Computed values

Task: estimate the r²SCAN+rVV10 result for Mo(CO)6 adsorbed on a full inhibitor layer of C6H6 (bound by C6H6 → C6H5* + ½ H2; 2.6 per nm²), less one molecule per cell, on bare Mo(110) slab (1.54 nm² periodic slab model) (remark: the adsorbed molecule has taken so much charge that it has all but reacted).
Answer: shortest distance from the molecule's C to the surface's Mo 1.99 Å, height of the precursor's Mo above the undisturbed layer's top heavy atom 0.0 Å and net Bader charge of the adsorbed molecule -3.59 e